Q: What does r2SCAN on HSE06 geometries give for the point defect Mn_Ga in monoclinic InGaZnO4 (P2/m) (Ga and Zn ordered in rows, charge -1, spin 5/2, about Cs symmetry, nucleus: In with 6 O at 2.15 to 2.22 Å, 3.63 Å from the atom with the most spin, mean of 2 alike)?
A: The quadrupole coupling eQVzz/h of ¹¹⁵In is 155 MHz and the net spin on the atom (in its Voronoi cell) is 0.003 electrons.

Task: estimate the RPBE on r2SCAN geometries result for a single interstitial In atom in a-Ta40W35Si25 (geometry-optimized from the largest cavities, site average) (remark: not checked against measurements; a learned potential made the glass; an estimate, as the glass settled further at some sites).
Answer: solution energy (against bulk In) 2.28 eV

Task: estimate the PBEsol ΔSCF on r2SCAN+rVV10 geometries result for an N atom (bonded to 2 C and Hf) of intact adsorbed Hf(NEtMe)4 on bare cubic TaN(100), distorted (coverage 0.65 per nm²) (remark: its lab check passed, but had no case like this; the thin slab distorts; the surface is metastable, as it has a lower form; the slab is probably too thin, so it may be 0.4 eV off; the hole is probably overscreened in this small cell; a charge-transfer final state, so the main line may lie higher).
Answer: core-level N 1s binding energy (from the Fermi level, calibrated to one measured line) 399.10 eV and core-level N 1s binding-energy shift (relative to the substrate's own line) 0.46 eV

Q: What does rev-vdW-DF2 give for the band of the skeletal bend at CH bonded to two C (mixed with the bend of CH bonded to two C and Cu; C-C stretch of CH bonded to two C; the 2nd highest in wavenumber of 5 such; one mode per cell) at the reacting site after the step aniline → NHPh* + H* (aniline dissociates at a bond to H) on clean (111) surface of copper (slab model with a cell area of 0.9 nm²) (remark: not checked against measurements; the product may have lower forms)?
A: The infrared intensity (per cell, field normal to the surface) is 1.0 km/mol.

Task: estimate the r²SCAN result for an O atom (bonded to 3 Ga; 3.31 Å from the defect) at an O vacancy (charge 0; the missing O was bonded to 3 Ga and 1 Zn; nearest metals Ga at 1.4 Å, Ga at 1.8 Å, Zn at 2.6 Å, Ga at 2.8 Å and Ga at 3.5 Å) in amorphous ternary oxide containing gallium and zinc in a mole ratio of 5 to 1 (remark: not checked against measurements; a learned potential made the glass; includes a lasting rearrangement of the glass; with the core hole its sign may differ).
Answer: initial-state O 1s binding-energy shift (relative to its element's mean in the defect-free film) -0.42 eV and initial-state O 1s binding-energy shift (relative to the same atom without the defect) -0.35 eV

Task: estimate the PBEsol on rescaled r2SCAN geometries result for the point defect B_i in cubic Au (Fm-3m) (B in its ground-state site, adjacent to 6 Au, reference state: alpha-rhombohedral boron) (remark: the same calculation in r2SCAN missed its lab check on heats of solution).
Answer: solution energy (without zero-point energy) 1.59 eV

Task: estimate the LC-ωPBE-D3(BJ)/SMD//B3LYP-D4 result for the aqueous oxidation of the Al-Sb bond of AlCl2(H2O)-SbH2 (a cluster model of AlSb) by Br2 (3 further explicit waters, etchant at 1 mol/L, one-step oxidation) (remark: this method missed its lab check; includes the metal's uptake of water; the metal may hold too few waters).
Answer: Gibbs energy of the reactant complex relative to the separated reactants (25 °C) -2.0 kJ/mol and Gibbs energy of the product complex relative to the separated reactants (25 °C) -344.9 kJ/mol

Q: What does transition-state theory on HSE06-D3(BJ)//r2SCAN+rVV10 with a ωB97M-V cluster correction give for the reaction N-H* + WF6 → N-WF5* + HF (first ligand exchange) on low-cristobalite SiO2(101) carrying 4.9 NH2 per 100 Å² (computational cell spanning 1.63 nm^2) (remark: r2SCAN+rVV10 missed its lab check on barriers; the products lie above the transition state; the surface is metastable, as it has a lower form)?
A: The log10 of the rate constant of crossing the barrier in s⁻¹ (from the adsorbed state, 300 °C) is 5.9 and the log10 of the rate constant of crossing the barrier in s⁻¹ (from the adsorbed state, 400 °C) is 6.9.

Task: estimate the PBEsol on HSE06 geometries result for the V_O–Nb_Hf complex in monoclinic HfO2 (P21/c) (charge +2, spin 1/2, on the O site with 3 Hf at a mean 2.08 Å, about C1 symmetry, nucleus: O with 1 Nb at 2.02 Å and 3 Hf at 2.17 to 2.30 Å, 2.02 Å from the atom with the most spin).
Answer: isotropic ¹⁷O hyperfine coupling a -7.76 MHz, axial ¹⁷O hyperfine coupling b (A∥ = a + 2b) -3.22 MHz, quadrupole coupling eQVzz/h of ¹⁷O 1.42 MHz and net spin on the atom (in its Voronoi cell) 0.023 electrons

Task: estimate the HSE06 ΔSCF on r2SCAN geometries result for N on O's site next to Ti on Hf's site in HfZrO4 (Pc) (polar orthorhombic phase, Hf and Zr in alternate (001) planes, charge -1, on the O site with 2 Hf at 2.12 to 2.24 Å and 2 Zr at 2.15 to 2.26 Å, atom: Ti with 1 N at 1.90 Å and 6 O at 1.95 to 2.36 Å, part of the defect) (remark: such values missed their lab check, which had only other elements).
Answer: core-level Ti 2p binding-energy shift (relative to Ti on Hf's site at charge 0) -0.97 eV

Q: What does RPBE//r2SCAN+rVV10 give for the etch step (*N)2(*NH)Si(CF3) + HF(g) → (*N)2SiF(CF3) + *NH2 (HF breaking the Si-N back bond (to *NH)) on β-Si3N4(0001) with 6.0 NH2 and 6.0 NH per nm² (1.50 nm² cell) (remark: not checked against measurements)?
A: The adsorption energy before reaction (negative if bound) is -0.44 eV.

Task: estimate the rev-vdW-DF2 with spin-orbit coupling result for a bilayer of HfSSe (S-Hf-Se from the bottom) in AbC AcB stacking (site letters run upward through the stack, cations lowercase and anions uppercase) (remark: not checked against measurements).
Answer: valence band maximum relative to the vacuum above (at Γ) -5.714 eV, share of the valence band maximum on layer 1 from the bottom 73 %, share of the valence band maximum on layer 2 from the bottom 27 %, conduction band minimum relative to the vacuum above (at M) -5.227 eV, share of the conduction band minimum on layer 1 from the bottom 14 % and share of the conduction band minimum on layer 2 from the bottom 86 %